Simulation summary

When rhombohedral Al<sub>5</sub>N<sub>2</sub>P<sub>3</sub> in R3m is calculated with DFT-HSE06, the calculated energy band gap is 0.64 eV.

We ran DFT-HSE06 on trigonal ordered InP<sub>0.5</sub>As<sub>0.5</sub> in P3m1 ((0001) in-plane biaxial strain of +1.2%) and found that its calculated energy band gap is 0.55 eV.